Simulation summary

Ga2AlN3 [Imm2], (010) surface, 4.7 Å film by HSE06@PBE → conduction band minimum below the vacuum level 3.75 eV
Li4AgCuSb2 [R3m], (11-20) surface, 4.6 Å film by vdW-DF-C09 → conduction band minimum below the vacuum level 2.65 eV
ZnSe, (110) film, about 12 Å thick by WC → conduction band minimum below the vacuum level 4.01 eV
SnGeSSe3 [Pm], two-dimensional crystal, thickness 1 layer by rev-vdW-DF2 (remark: doubtful) → conduction band minimum below the vacuum level 5.69 eV
wurtzite CdTe, (11-20) surface, 13.8 Å slab by DFT-LDA → conduction band minimum below the vacuum level 4.33 eV [experiment: CdTe (zinc blende, F-43m): electron affinity 4.28 eV (300 K)]
Sn3SSeTe [P3m1], (11-20) surface, 8.5 Å film by DFT (PBEsol) → conduction band minimum below the vacuum level 3.85 eV
Janus PtSSe [P3m1], sheet, 2 layers by DFT-LDA (remark: doubtful) → conduction band minimum below the vacuum level 5.59 eV
AlAs, (110) film, about 14 Å thick, with P for the outermost As by DFT-LDA → conduction band minimum below the vacuum level 4.74 eV
ZnGeAs2 [R3m], (11-20) surface, 8.0 Å slab by DFT (PBEsol) → conduction band minimum below the vacuum level 4.68 eV [experiment: ZnGeAs2 (chalcopyrite, I-42d): electron affinity 4.2 eV]
wurtzite CdSe, (11-20) surface, 10.8 Å slab by PBE+D4 → conduction band minimum below the vacuum level 4.37 eV [experiment: CdSe (hexagonal, P63mc): electron affinity 4.95 eV]
HfLi2O3 [C2/m], (100) surface, 18.7 Å slab by rVV10 → conduction band minimum below the vacuum level 1.93 eV
InSc2YN4 [I-4m2], (100) surface, 11.6 Å slab by r2SCAN meta-GGA → conduction band minimum below the vacuum level 2.48 eV
w-BN [P63mc], (11-20) surface, 5.1 Å film by revPBE → conduction band minimum below the vacuum level 2.47 eV [experiment: BN (cubic, F-43m): electron affinity -0.3 eV]
CuCl [P4_2/ncm], two-dimensional crystal, 4-layer slab by r2SCAN+rVV10 → conduction band minimum below the vacuum level 3.43 eV
MoSeTe [P-3m1], two-dimensional crystal, 2-layer slab by DFT-LDA → conduction band minimum below the vacuum level 3.76 eV
AgLiCl2 [R-3m], (10-10) surface, 6.4 Å film by DFT (PBEsol) → conduction band minimum below the vacuum level 4.63 eV